DFT results

r2SCAN+rVV10 run on Bi5Pt2Sr4 in P2/m, no. 10 finished: electric field gradient Vzz at Pt = 28.1 ×10²¹ V/m², ηQ(Pt) = 0.54
r2SCAN run on Ga4Ir2La3 in C2/m, no. 12 finished: electric field gradient Vzz at Ir = 38.2 ×10²¹ V/m², ηQ(Ir) = 0.60, absolute value of eQV_zz/h at the iridium nucleus = 755 MHz, highest ν_NQR(Ir) = 399 MHz
r2SCAN+rVV10 run on GaSrBa in I4mm, no. 107 finished: electric field gradient Vzz at Ba = -1.14 ×10²¹ V/m², ηQ(Ba) = 0.00, absolute value of eQV_zz/h at the barium nucleus = 6.50 MHz, highest ν_NQR(Ba) = 3.25 MHz, electric field gradient Vzz at Sr = 3.73 ×10²¹ V/m², ηQ(Sr) = 0.00
r2SCAN run on ZnPt14Pd in Amm2, no. 38 finished: electric field gradient Vzz at Pd = 1.27 ×10²¹ V/m², ηQ(Pd) = 0.64, absolute value of eQV_zz/h at the palladium nucleus = 20.3 MHz, highest ν_NQR(Pd) = 5.70 MHz
r2SCAN run on La3Au2Ga3 in Cmcm finished: electric field gradient Vzz at Au = 36.0 ×10²¹ V/m², ηQ(Au) = 0.15, absolute value of eQV_zz/h at the gold nucleus = 476 MHz, highest ν_NQR(Au) = 239 MHz
r2SCAN run on AuAg4Ba10 in R-3m, no. 166 finished: electric field gradient Vzz at Au = 6.57 ×10²¹ V/m², ηQ(Au) = 0.00, absolute value of eQV_zz/h at the gold nucleus = 86.9 MHz, highest ν_NQR(Au) = 43.4 MHz
r2SCAN run on AuCu3Sr4 in Pmm2, no. 25 finished: electric field gradient Vzz at Au = 15.6 ×10²¹ V/m², ηQ(Au) = 0.59, absolute value of eQV_zz/h at the gold nucleus = 206 MHz, highest ν_NQR(Au) = 109 MHz
r2SCAN run on La3AuZn2 in P4/mmm finished: electric field gradient Vzz at Au = -6.76 ×10²¹ V/m², ηQ(Au) = 0.00, absolute value of eQV_zz/h at the gold nucleus = 89.5 MHz, highest ν_NQR(Au) = 44.7 MHz
r2SCAN run on IrSrN in P4_2/mmc, no. 131 finished: electric field gradient Vzz at Ir = -55.8 ×10²¹ V/m², ηQ(Ir) = 0.05
r2SCAN run on Zn2ScLa6 in C2/m, no. 12 finished: electric field gradient Vzz at Sc = 0.90 ×10²¹ V/m², ηQ(Sc) = 0.18, absolute value of eQV_zz/h at the scandium nucleus = 4.78 MHz, highest ν_NQR(Sc) = 1.02 MHz, electric field gradient Vzz at Zn = 2.21 ×10²¹ V/m², ηQ(Zn) = 0.40
r2SCAN run on CuPtFe2 in Cmmm, no. 65 finished: electric field gradient Vzz at Pt = -8.39 ×10²¹ V/m², ηQ(Pt) = 0.80
r2SCAN run on Au3AgMg2 in P4/mmm, no. 123 finished: electric field gradient Vzz at Ag = 0.08 ×10²¹ V/m², ηQ(Ag) = 0.00